Calculated properties

NiAl (CsCl structure) Σ3 (111)[1$\bar{1}$0] STGB containing Cu substituted for Al (solute coverage 3.52 atoms/nm²) was studied in r2SCAN + Landauer transport (remark: this method missed its lab check on pure metals' clean boundaries; the solute hardly binds there; the solute's site lies off the boundary plane; may not be converged), where its specific resistance added to the clean boundary's equals 0.196 fΩ m², its specific resistance equals 0.896 fΩ m², its mean electron reflection probability equals 49.2 % and its Landauer conductance per area equals 0.5493 ×10¹⁵ S/m².
Within PBEsol + Landauer transport, S-decorated Σ7 (21$\bar{3}$0)[0001] STGB of HCP Ru (substitutional solute on the Ru site, 1.64 atoms nm⁻²) (remark: the same calculation in r2SCAN missed its lab check on pure metals' clean boundaries; may not be converged) is found to have a specific resistance added to the clean boundary's of 0.13 fΩ m², a specific resistance of 0.710 fΩ m², a mean electron reflection probability of 50.9 % and a Landauer conductance per area of 0.7168 ×10¹⁵ S/m².
Al at the Σ11 [1$\bar{1}$0] symmetric tilt grain boundary with (113) boundary plane in fcc Cu (substitutional solute on the Cu site, 3.14 atoms nm⁻²) was studied in PBEsol + Landauer transport (remark: the same calculation in r2SCAN missed its lab check on pure metals' clean boundaries; may not be converged), where its specific resistance added to the clean boundary's equals 0.0538 fΩ m², its specific resistance equals 0.119 fΩ m², its mean electron reflection probability equals 11.9 % and its Landauer conductance per area equals 1.001 ×10¹⁵ S/m².
C at the Σ5 (310)[001] symmetric tilt grain boundary in bcc Mo (interstitial, 3.19 solute atoms per nm²) was studied in LAK + Landauer transport (remark: the same calculation in r2SCAN missed its lab check on pure metals' clean boundaries; the solute changed the boundary's structure), where its specific resistance added to the clean boundary's equals 0.372 fΩ m², its specific resistance equals 1.07 fΩ m², its mean electron reflection probability equals 56.0 % and its Landauer conductance per area equals 0.5211 ×10¹⁵ S/m².
interstitial O at the Σ3 (111)[1-10] symmetric tilt grain boundary in CsCl-type RuAl (6.49 solute atoms per nm²) was studied in LAK + Landauer transport (remark: the same calculation in r2SCAN missed its lab check on pure metals' clean boundaries; the functionals differ widely on the added resistance; may not be converged), where its specific resistance added to the clean boundary's equals 0.51 fΩ m², its specific resistance equals 2.04 fΩ m², its mean electron reflection probability equals 73.9 % and its Landauer conductance per area equals 0.3629 ×10¹⁵ S/m².
Mn at the Σ11 [1$\bar{1}$0] symmetric tilt grain boundary with (113) boundary plane in fcc Ir (substitutional solute on the Ir site, 1.17 atoms nm⁻²) was studied in r2SCAN + Landauer transport (remark: this method missed its lab check on pure metals' clean boundaries; what a magnetic solute adds depends strongly on the functional; may not be converged), where its specific resistance added to the clean boundary's equals 0.053 fΩ m², its specific resistance equals 0.337 fΩ m², its mean electron reflection probability equals 40.7 % and its Landauer conductance per area equals 1.207 ×10¹⁵ S/m².
Within LAK + Landauer transport, S substituting for Co at the Σ3 (112)[1-10] symmetric tilt grain boundary in fluorite CoSi2 (solute coverage 0.96 atoms/nm²) (remark: the same calculation in r2SCAN missed its lab check on pure metals' clean boundaries; may not be converged) is found to have a specific resistance added to the clean boundary's of -0.29 fΩ m², a specific resistance of 1.52 fΩ m², a mean electron reflection probability of 55.0 % and a Landauer conductance per area of 0.3628 ×10¹⁵ S/m².
Within r2SCAN + Landauer transport, S substituting for Al at the Σ11 (113)[1-10] symmetric tilt grain boundary in L12 Al3Sc (solute coverage 0.9 atoms/nm²) (remark: this method missed its lab check on pure metals' clean boundaries; may not be converged) is found to have a specific resistance added to the clean boundary's of 0.060 fΩ m², a specific resistance of 1.80 fΩ m², a mean electron reflection probability of 50.7 % and a Landauer conductance per area of 0.2820 ×10¹⁵ S/m².